First-principles data

| Formula | Symmetry | Theory | R(450 nm) [%] | R(550 nm) [%] | R(633 nm) [%] | R(650 nm) [%] |
|---|---|---|---|---|---|---|
| LuAuSi | P-6m2 | r2SCAN | 52 | 61 | 56 | 55 |